Q: What does LDA give for Al2NP (R3m) (biaxial ε_∥ = -3%, (0001) plane)?
A: The energy relative to the unstrained cell is 17.97 meV/atom and the mean in-plane stress, positive in tension is -5.234 GPa.

Q: What does PET-MAD-S 1.6 (machine-learned potential) give for cubic SrTiO3 (uniaxially strained by -1% along [110])?
A: The energy relative to the unstrained cell is 1.060 meV/atom and the uniaxial stress, positive in tension is -2.866 GPa.

Task: estimate the PET-OMat-S (machine-learned potential) result for indium chromium oxide (InCrO3) (R3c) (+2% (11-20) biaxial strain, out-of-plane dimension fixed).
Answer: energy relative to the unstrained cell 10.31 meV/atom and mean in-plane stress, positive in tension 6.797 GPa

Q: What does PET-OMat-S (machine-learned potential) give for AgCu4Al5 (C2/m) (+2.4% uniaxial strain along [010])?
A: The energy relative to the unstrained cell is 3.403 meV/atom and the uniaxial stress, positive in tension is 3.097 GPa.

Q: What does PBE give for niobium arsenide (NbAs) (I41md) (uniaxially strained by +3% along [100])?
A: The energy relative to the unstrained cell is 8.056 meV/atom and the uniaxial stress, positive in tension is 4.892 GPa.

Q: What does PBEsol give for ordered Ge0.375Si0.625 (Cm) (biaxial ε_∥ = -1.5%, (100) plane)?
A: The energy relative to the unstrained cell is 5.188 meV/atom and the mean in-plane stress, positive in tension is -2.588 GPa.

Task: estimate the PBEsol result for sodium lithium hydride (NaLi2H3) (P-3m1) (uniaxially strained by +2% along [11-20]).
Answer: energy relative to the unstrained cell 0.783 meV/atom and uniaxial stress, positive in tension 1.272 GPa

Task: estimate the PBE result for intermetallic NbCoSn (F-43m) (biaxial ε_∥ = +1.5%, (001) plane).
Answer: energy relative to the unstrained cell 7.651 meV/atom and mean in-plane stress, positive in tension 4.612 GPa

Q: What does PBEsol give for ordered Sn0.5Si0.5O2 (C2) (uniaxially strained by +1% along [001])?
A: The energy relative to the unstrained cell is 0.048 meV/atom and the uniaxial stress, positive in tension is 0.278 GPa.

Task: estimate the PET-OMAD-S (machine-learned potential) result for iridium nickel germanide (IrNiGe2) (Pmn21) (biaxial ε_∥ = +3%, (001) plane).
Answer: energy relative to the unstrained cell 16.65 meV/atom and mean in-plane stress, positive in tension 6.014 GPa

Q: What does PBE give for ordered InP0.8As0.2 (Imm2) (uniaxially strained by -3% along [010])?
A: The energy relative to the unstrained cell is 6.477 meV/atom and the uniaxial stress, positive in tension is -2.561 GPa.

Task: estimate the PET-OMAD-S (machine-learned potential) result for TlGaSeTe (Fmmm) (uniaxially strained by +0.8% along [100]).
Answer: energy relative to the unstrained cell 0.345 meV/atom and uniaxial stress, positive in tension 0.507 GPa